Calculated properties

a 4H-Ag(11-20) slab (#194) (7.2 Å thick film) was studied in PBEsol (remark: doubtful), where its density of states within about 0.2 eV of the Fermi energy equals 0.209 states/eV per atom.

Substitutional arsenic on the tin site in hexagonal Sn2MnZr3Hf3 (#189) (16.7% As doping) was studied in PBEsol, where its density of states within about 0.4 eV of the Fermi energy equals 0.977 states/eV per atom.

Substitutional gold on the palladium site (5-fold site) in triclinic Sn7Pd4Sr3 (#2) (substitution level 1/8) was studied in BEEF-vdW, where its density of states within about 0.4 eV of the Fermi energy equals 0.453 states/eV per atom.

Within PET-OMat-S (machine-learned potential), BaZnSe2 (P42/m) (remark: without LO-TO splitting) is found to have a top zone-centre optical mode of 230 cm^-1.